1. non-crystalline SiO2, one HF molecule, at one cell's bottleneck, in a ring of 9 Si and 9 O atoms, centred 2.34 Å from the nearest atom of the undisturbed glass, closest contact H to O 1.68 Å, at the transition state: r²SCAN+rVV10 (remark: a learned potential made the glass) QTAIM charge of the molecule -0.05 e, molecular bond length 0.947 angstrom, largest shift in position of a host atom 0.39 angstrom, strain energy of the glass network 0.18 eV
2. non-crystalline GeSe, one H2 molecule, at one cell's lowest site, centred 2.36 Å from the nearest atom of the undisturbed glass, closest contact H to Se 2.84 Å, at rest: r²SCAN+rVV10 (remark: a learned potential made the glass; bonds of the glass change) QTAIM charge of the molecule -0.03 e, molecular bond length 0.750 angstrom, largest shift in position of a host atom 0.75 angstrom, strain energy of the glass network 0.14 eV, residual strain energy after gas removal 0.07 eV
3. amorphous TiSi2O6, one CO molecule, at one cell's lowest site, centred 2.92 Å from the nearest atom of the undisturbed glass, closest contact C to Ti 2.50 Å, at rest: r²SCAN+rVV10 (remark: a learned potential made the glass; bonds of the glass change) QTAIM charge of the molecule 0.03 e, molecular bond length 1.131 angstrom, largest shift in position of a host atom 0.66 angstrom, strain energy of the glass network 0.25 eV
4. non-crystalline Y2Si2O7, one N2 molecule, at one cell's lowest site, centred 2.23 Å from the nearest atom of the undisturbed glass, closest contact N to O 2.57 Å, at rest: r²SCAN+rVV10 (remark: a learned potential made the glass; bonds of the glass change) QTAIM charge of the molecule -0.11 e, molecular bond length 1.114 angstrom, largest shift in position of a host atom 0.55 angstrom, strain energy of the glass network 0.23 eV
5. non-crystalline Sc2O3, one N2 molecule, at one cell's lowest site, centred 0.87 Å from the nearest atom of the undisturbed glass, closest contact N to Sc 2.30 Å, at rest: r²SCAN+rVV10 (remark: a learned potential made the glass; bonds of the glass change; for the intact gas, which may also react with the glass) QTAIM charge of the molecule -0.20 e, molecular bond length 1.115 angstrom, largest shift in position of a host atom 1.76 angstrom, strain energy of the glass network 1.10 eV, residual strain energy after gas removal 0.20 eV
6. amorphous As2Se3, one CO2 molecule, at one cell's lowest site, centred 2.81 Å from the nearest atom of the undisturbed glass, closest contact O to As 3.11 Å, at rest: r²SCAN+rVV10 (remark: a learned potential made the glass) QTAIM charge of the molecule -0.08 e, maximum intramolecular bond distance 1.169 angstrom, largest shift in position of a host atom 0.33 angstrom, strain energy of the glass network 0.10 eV